Calculated properties

- Cs$_{2}$RbGaF$_{6}$ (Fm$\bar{3}$m), neutral antisite Rb on the Cs sublattice, pure-element reservoirs, 40-atom supercell: HSE (remark: doubtful: it includes the strain energy of another functional's geometry) E$_{f}$ 0.1 eV
- Ba$_{3}$Sn$_{2}$BiO$_{9}$ (P$\bar{3}$m1), neutral Ba monovacancy (site 2 of 2), pure-element reservoirs, 30-atom supercell: LDA (remark: doubtful: it includes the strain energy of another functional's geometry) E$_{f}$ 8.4 eV
- Y$_{6}$Si$_{2}$SbTe$_{3}$ (P$\bar{1}$), neutral Te monovacancy (site 2 of 2), pure-element reservoirs, 36-atom supercell: HSE (remark: doubtful: it includes the strain energy of another functional's geometry) E$_{f}$ 4.3 eV
- Ca2IrB (R3m), neutral B vacancy, 28-atom cell, from the pure elements: vdW-DF (remark: doubtful: it includes the strain energy of another functional's geometry) E$_{f}$ 1.2 eV
- Ti$_{2}$CoNi$_{2}$Si$_{4}$ (P$\bar{3}$m1), neutral antisite Co on the Ti sublattice, pure-element reservoirs, 36-atom supercell: SevenNet-l3i5 (machine-learned potential) E$_{f}$ 1.6 eV
- AuCu$_{3}$ (P6$_{3}$/mmc), neutral Cu monovacancy, Au-rich case, periodic cell with 24 atoms: PET-OMat-S (machine-learned potential) E$_{f}$ 0.7 eV
- Hf$_{4}$S$_{7}$Se, neutral S monovacancy (site 2 of 7) in a sheet, pure-element reservoirs, 36-atom supercell: GGA-PBEsol (remark: doubtful) E$_{f}$ 3.3 eV
- RuIr3Co3 (P63/m), neutral Ru vacancy, 28-atom cell, from the pure elements: r²SCAN (remark: doubtful) E$_{f}$ 1.5 eV
- Ti$_{2}$Pt$_{3}$Pd$_{3}$ (P6$_{3}$/mmc), neutral Pt monovacancy, pure-element reservoirs, 48-atom supercell: r²SCAN E$_{f}$ 2.5 eV
- antiperovskite Co$_{3}$CuN, neutral Cu monovacancy, pure-element reservoirs, 35-atom supercell: GGA-PBEsol E$_{f}$ 1.4 eV
- MoPt2Ge3 (Pmc21), neutral Ge vacancy (next to 2 Ge, 1 Mo and 5 Pt), 24-atom cell, from the pure elements: HSE (remark: doubtful: it includes the strain energy of another functional's geometry) E$_{f}$ 2.7 eV
- TiTa$_{2}$Nb$_{5}$ (I4/mmm), neutral Nb monovacancy (next to 8 Nb), pure-element reservoirs, 32-atom supercell: r2SCAN+rVV10+SOC (remark: doubtful: it includes the strain energy of another functional's geometry) E$_{f}$ 3.1 eV